* Sr3CdPtO6 in R-3c: r2SCAN meta-GGA bulk modulus 116 GPa
* hexagonal LaMgNi8B2 in P6/mmm: r2SCAN meta-GGA bulk modulus 162 GPa
* hexagonal SrRh6Si4 in P-6m2: r2SCAN meta-GGA bulk modulus 199 GPa
* rhombohedral La8Bi3AsTe4 in R-3m: r2SCAN+rVV10 bulk modulus 58 GPa
* orthorhombic Ca2RhPtSn4 in Amm2: r2SCAN meta-GGA bulk modulus 73 GPa
* tetragonal Y2SnTe in I4_1/amd: r2SCAN+rVV10 bulk modulus 60 GPa
* CaPtAl6 in P4/mmm: r2SCAN meta-GGA bulk modulus 85 GPa
* monoclinic RhAu2Zn6 in C2/m: r2SCAN meta-GGA bulk modulus 136 GPa
* tetragonal Ba2IrPtGe in P4/nmm: r2SCAN meta-GGA bulk modulus 52 GPa
* monoclinic TaP2O7 in P2_1: r2SCAN meta-GGA bulk modulus 66 GPa
* ZrIrIn5 in P4/mmm: r2SCAN meta-GGA bulk modulus 98 GPa
* tetragonal Y2CoAuC in P4/mmm: r2SCAN meta-GGA bulk modulus 115 GPa